DFT results

crystal & case & method & remark & result \\
\hline
free-standing (210) slab of antipolar orthorhombic (Pbca) Hf0.5Zr0.5O2 with 5 cation layers & indexed on a 10.0 × 5.2 × 5.1 Å cell, Hf and Zr in alternate planes, bare & one-shot HSE06 on r2SCAN+rVV10 orbitals and geometries & this method missed its lab check; the k-mesh can miss a band edge & ionization energy from the bulk VBM at the surface with the higher vacuum level 7.24 eV; ionization energy from the bulk VBM at the surface with the lower vacuum level 7.05 eV \\
unsupported 3-cation-layer (111) slab cleaved from ferroelectric o-HfO2 (Pca21) & polar axis c, in-plane lattice relaxed, with areas as cut, bare & one-shot HSE06 on r2SCAN+rVV10 orbitals and geometries & this method missed its lab check; the k-mesh can miss a band edge & E_vac − E_VBM(bulk) at the positive polar surface 7.43 eV; ionization energy from the bulk VBM at the negative polar surface 8.82 eV \\